formula, case, method, remark, log10 of the reaction probability per collision (400 °C)
bare W(110) surface, "reaction [C8H17S]* + MoCl5 → Cl* + [C8H17S]MoCl4 at a full inhibitor layer of 1-octanethiol (bound by OctSH → C8H17S* + ½ H2; 6.1 per nm²), 1.48 nm² cell, gas at 10 Pa", transition-state theory on rev-vdW-DF2//r2SCAN+rVV10, "not checked against measurements; a higher saddle may lie on the way; from a constrained structure, not a true saddle; the top may be a constrained point on the way into the layer; with estimated vibrations", -24.8